First-principles data

[r2SCAN with HSE06's shift] Te36S25Se25Ge14 glass (remark: a learned potential made the glass; this method failed a lab check: Tauc gap, between like materials): theoretical optical band gap (Tauc) = 1.01 eV
[r2SCAN+rVV10] amorphous As25Sb25P15Te35 (remark: a learned potential made the glass): gravimetric density = 5.391 g cm⁻³, modulus of elasticity = 24.3 GPa, mean coordination number = 2.74, bond length averaged over all bonds = 2.669 Å, formation energy relative to the pure elements = 0.0916 eV per atom
[r2SCAN with HSE06's shift] Hf0.5Lu0.39Si0.11O0.72N0.72 glass (remark: a learned potential made the glass): theoretical optical band gap (Tauc) = 3.47 eV, refractive index at 633 nm = 2.318
[r2SCAN with HSE06's shift] Hf0.88Al0.12O0.78N0.78 glass (remark: a learned potential made the glass): theoretical optical band gap (Tauc) = 3.35 eV, refractive index at 633 nm = 2.429
[a learned potential] Se46.2S37.8Ge9Ga7 glass: specific mass = 3.361 g cm⁻³, atomic density (N) = 33.72 atoms/nm³, mean coordination number = 2.347
[r2SCAN+rVV10] S60Se35Ge5 glass (remark: a learned potential made the glass): gravimetric density = 2.926 g cm⁻³, modulus of elasticity = 10.6 GPa, mean coordination number = 2.10, bond length averaged over all bonds = 2.194 Å, formation energy relative to the pure elements = 0.0488 eV per atom
[r2SCAN+rVV10] Ga2O3–GeO2–WO3 glass (34.2 mol% Ga2O3, 38.9 mol% GeO2, 26.8 mol% WO3) (remark: a learned potential made the glass): gravimetric density = 4.854 g cm⁻³, modulus of elasticity = 58.4 GPa, average cation coordination = 4.43, bond length averaged over all bonds = 1.833 Å, formation energy relative to the pure elements = -1.95 eV per atom
[r2SCAN with HSE06's shift] TiO2–Nb2O5–Bi2O3 glass (71.8 mol% TiO2, 19.2 mol% Nb2O5, 9 mol% Bi2O3) (remark: a learned potential made the glass): theoretical optical band gap (Tauc) = 3.86 eV, refractive index at 633 nm = 2.377
[r2SCAN with HSE06's shift] amorphous Ta60Nb30Y10 oxide (remark: a learned potential made the glass): theoretical optical band gap (Tauc) = 4.34 eV, refractive index at 633 nm = 2.091
[r2SCAN] SiO2–Y2O3–Al2O3 glass (66.7 mol% SiO2, 18.7 mol% Y2O3, 14.7 mol% Al2O3) (remark: a learned potential made the glass): zero-frequency dielectric constant = 8.54
[r2SCAN with HSE06's shift] SiO2–Y2O3–Al2O3 glass (66.7 mol% SiO2, 25.3 mol% Y2O3, 8 mol% Al2O3) (remark: a learned potential made the glass): theoretical optical band gap (Tauc) = 6.36 eV, refractive index at 633 nm = 1.711
[r2SCAN] SiO2-B2O3-CaO glass (molar ratio 86.5:8.1:5.4) (remark: a learned potential made the glass): zero-frequency dielectric constant = 4.40
[r2SCAN with HSE06's shift] Se50Te44Ag6 glass (remark: a learned potential made the glass): refractive index at 1550 nm = 4.334
[a learned potential] La2O3–SiO2–Al2O3 glass (39.7 mol% La2O3, 41.3 mol% SiO2, 19 mol% Al2O3): specific mass = 4.695 g cm⁻³, atomic density (N) = 68.01 atoms/nm³, mean coordination of the cations = 5.613
[HSE06] SiO2-MgO glass (molar ratio 95:5) (remark: a learned potential made the glass): theoretical band gap including tail states = 6.17 eV
[r2SCAN] Al2O3–ZrO2 glass (58.7 mol% Al2O3, 41.3 mol% ZrO2) (remark: a learned potential made the glass): zero-frequency dielectric constant = 13.1
[r2SCAN+rVV10] SiO2-SrO-Al2O3 glass (molar ratio 82.1:12.6:5.3) (remark: a learned potential made the glass): gravimetric density = 2.626 g cm⁻³, modulus of elasticity = 69.1 GPa, average cation coordination = 4.34, bond length averaged over all bonds = 1.818 Å, formation energy relative to the pure elements = -3.04 eV per atom
[r2SCAN+rVV10] Se66As20Ge14 glass (remark: a learned potential made the glass): gravimetric density = 4.209 g cm⁻³, modulus of elasticity = 13.1 GPa, mean coordination number = 2.50, bond length averaged over all bonds = 2.402 Å, formation energy relative to the pure elements = -0.103 eV per atom
[r2SCAN+rVV10] SiO2–K2O–B2O3–P2O5 glass (66.7 mol% SiO2, 20 mol% K2O, 6.7 mol% B2O3, 6.7 mol% P2O5) (remark: a learned potential made the glass): gravimetric density = 2.280 g cm⁻³, modulus of elasticity = 35.3 GPa, average cation coordination = 4.86, bond length averaged over all bonds = 2.146 Å, formation energy relative to the pure elements = -2.74 eV per atom
[r2SCAN+D3] Te34.9As24Se19.6Ge11.5Ga10 glass (remark: a learned potential made the glass): energy of formation (E_form) = -0.0748 eV per atom
[r2SCAN] amorphous Fe45Co35B20 (remark: a learned potential made the glass): gravimetric density = 7.757 g cm⁻³, mean coordination number = 12.2, bond length averaged over all bonds = 2.445 Å, formation energy relative to the pure elements = 0.00969 eV per atom
[r2SCAN] Ta2O5–La2O3 glass (68 mol% Ta2O5, 32 mol% La2O3) (remark: a learned potential made the glass): zero-frequency dielectric constant = 18.9
[r2SCAN+rVV10] Zr0.62La0.38O0.72N0.72 glass (remark: a learned potential made the glass): gravimetric density = 5.815 g cm⁻³, modulus of elasticity = 111 GPa, average cation coordination = 5.79, bond length averaged over all bonds = 2.298 Å, formation energy relative to the pure elements = -2.63 eV per atom
[r2SCAN+rVV10] Ta2O5-Al2O3-Nb2O5 glass (molar ratio 80:12:8) (remark: a learned potential made the glass): gravimetric density = 6.874 g cm⁻³, modulus of elasticity = 91.3 GPa, average cation coordination = 5.47, bond length averaged over all bonds = 1.942 Å, formation energy relative to the pure elements = -3.02 eV per atom